monoclinic HfO2 in P21/c, Ti on Hf's site next to Zr on Hf's site, charge 0, atom: Zr with 7 O at 2.05 to 2.26 Å, part of the defect by r²SCAN ΔSCF (remark: such values missed their lab check, which had only other elements) => Zr 3d XPS chemical shift vs. Zr on the Hf site (q = 0) 0.06 eV, initial-state contribution to the Zr 3d core-level shift relative to substitutional Zr on the Hf site in charge state 0 0.09 eV, final-state component of the Zr 3d CLS (vs. Zr_Hf with q = 0) -0.03 eV
alpha-quartz silica in No. 154, magnesium-on-silicon substitution paired with interstitial copper (Mg_Si–Cu_i), charge +2, spin 3/2, about C1 symmetry, nucleus: Si with 4 O at 1.59 to 1.68 Å, 1.68 Å from the atom with the most spin by DD-PBE0 on HSE06 geometries (remark: the isotropic part lacks core polarization) => isotropic part of the ²⁹Si hyperfine tensor 11.4 MHz, anisotropic part b of the silicon-29 hyperfine interaction (where A∥ = a + 2b) 0.29 MHz